## CaGaGeH (space group P3m1)
DFT (LDA) results
frequency of the lowest Γ-point optical mode (negative values denote imaginary frequencies): 154.7 cm⁻¹

## 2H-tin(IV) sulfide, sheared by +3.6% between the [1-100] and [0001] axes
vdW-DF-cx results
frequency of the lowest Γ-point optical mode (negative values denote imaginary frequencies): 194.4 cm⁻¹

## Al3As3InSb (space group Ima2)
SevenNet-0 (machine-learned potential) results
frequency of the lowest Γ-point optical mode (negative values denote imaginary frequencies): 51.45 cm⁻¹

## Si7Sn (space group P-43m), uniaxially strained by +0.5% along [110]
GFN1-xTB (tight binding) results
frequency of the lowest Γ-point optical mode (negative values denote imaginary frequencies): 70.09 cm⁻¹